Calculated properties

a 4-layer stack of H-MoTe2 in AbA BcB CbC BaB stacking (stacking listed bottom to top, anions in uppercase) was studied in r2SCAN+rVV10, where its lattice constant (fixed at the monolayer value) equals 3.536 angstrom. a 5-layer stack of WS2 in AbA BcB CbC BaB AbA stacking (stacking listed bottom to top, anions in uppercase) was studied in optB86b-vdW (remark: not checked against measurements), where its lattice constant (fixed at the monolayer value) equals 3.168 angstrom, its layer-layer binding energy per vdW interface equals 25.26 meV Å⁻², its change in electrostatic potential from the bottom vacuum to the top vacuum equals -115.2 mV and its 2D sheet polarization normal to the plane (positive toward the top) equals -1.020 pC/m. Within optB86b-vdW, an 8-layer stack of BN in Ab Bc Ca Ab Bc Ca Ab Bc stacking (stacking listed bottom to top, anions in uppercase) (remark: not checked against measurements) is found to have a lattice constant (fixed at the monolayer value) of 2.510 angstrom, a layer-layer binding energy per vdW interface of 25.78 meV Å⁻², a change in electrostatic potential from the bottom vacuum to the top vacuum of 1017.5 mV and a 2D sheet polarization normal to the plane (positive toward the top) of 9.009 pC/m. a bilayer of α-In2Se3 (fourfold side up) on α-In2Se3 (fourfold side down) sliding from AbBcA BaCcB to AbBcA CbAaC stacking (at +4% biaxial strain, sites lettered from the bottom, anions in capitals) was studied in r2SCAN+rVV10 (remark: not checked against measurements), where its lattice parameter fixed to that of the isolated monolayer at the same strain equals 4.189 angstrom, its magnitude of the electrostatic potential step across a lone α-In2Se3 layer on this lattice equals 1.277 V, its change in the electrostatic potential discontinuity, top-side minus bottom-side vacuum equals -26.7 mV, its out-of-plane 2D switchable polarisation (magnitude of ΔPz/2) equals 0.118 pC/m, its interlayer binding energy equals 16.40 meV Å⁻² and its maximum interlayer shear stress equals 405 MPa. Within rev-vdW-DF2, a 5-layer stack of MoS2 in AbA BcB CbC AcA CbC stacking (sites lettered from the bottom, anions in capitals) (remark: not checked against measurements) is found to have a lattice constant (fixed at the monolayer value) of 3.163 angstrom, a layer-layer binding energy per vdW interface of 22.69 meV Å⁻², a change in electrostatic potential from the bottom vacuum to the top vacuum of -62.9 mV and a 2D sheet polarization normal to the plane (positive toward the top) of -0.557 pC/m. Within LDA, a stack of MoS2, MoS2 and WS2 (bottom to top) in AbA CaC AbA stacking (sites lettered from the bottom, anions in capitals, strained to a common lattice) (remark: not checked against measurements) is found to have a cell parameter a of 3.124 angstrom, a change in electrostatic potential from the bottom vacuum to the top vacuum of 45.1 mV and a 2D sheet polarization normal to the plane (positive toward the top) of 0.399 pC/m. a 180°-twisted heterobilayer of PtS₂ atop HfS₂ sliding from the stacking sequence AbC AcB to AbC BaC (stacking written from the bottom layer up, anion sites capitalized, lattice mismatch fully accommodated by strain) was studied in r2SCAN+rVV10 (remark: not checked against measurements), where its cell parameter a equals 3.574 angstrom, its ε_biax(HfS₂ layer) equals -1.47 %, its ε_biax(PtS₂ layer) equals 1.31 %, its change in the electrostatic potential discontinuity, top-side minus bottom-side vacuum equals -118.2 mV, its out-of-plane 2D switchable polarisation (magnitude of ΔPz/2) equals 0.523 pC/m and its interlayer binding energy (in AbC AcB stacking) equals 18.08 meV/Å². an antiparallel bilayer of HfS2 sliding from AbC AcB to AbC BaC stacking (at -4% biaxial strain, sites lettered from the bottom, anions in capitals) was studied in rev-vdW-DF2 (remark: not checked against measurements), where its lattice parameter fixed to that of the isolated monolayer at the same strain equals 3.472 angstrom, its change in the electrostatic potential discontinuity, top-side minus bottom-side vacuum equals -168.8 mV, its out-of-plane 2D switchable polarisation (magnitude of ΔPz/2) equals 0.747 pC/m, its monolayer (1L) 2D stiffness C11 equals 105.7 N/m and its monolayer (1L) 2D stiffness C12 equals 25.3 N/m.